Within r²SCAN, AgGaSO5 (space group C2/c) (on the lattice of AgInSO5) is found to have a lowest optical-branch frequency at the BZ center (negative for an imaginary mode) of -69.81 cm^-1, a direction-averaged optical dielectric constant of 3.338 and a long-wavelength index of refraction (isotropic average) of 1.827.